Calculated properties

Crystal & Symmetry & Case & Method & Remark & Result \\
\hline
hafnium silicate & I4$_1$/amd, no. 141 & Va$_\text{Hf}$–Si$_\text{Hf}$, spin-1/2 center with charge -1 and roughly C1 symmetry & DD-PBE0 on HSE06 geometries & - & total spin population on the Hf atoms -0.01 electrons; total spin population on the O atoms 1.01 electrons; total spin population on the Si atoms -0.01 electrons \\
monoclinic hafnia & P2$_1$/c, no. 14 & O$_\text{i}$–Zr$_\text{Hf}$, spin-1/2 center with charge +1 and roughly C1 symmetry & DD-PBE0 on HSE06 geometries & this charge is never the stable one & total spin population on the Hf atoms -0.01 electrons; total spin population on the O atoms 1.03 electrons; total spin population on the Zr atoms -0.01 electrons \\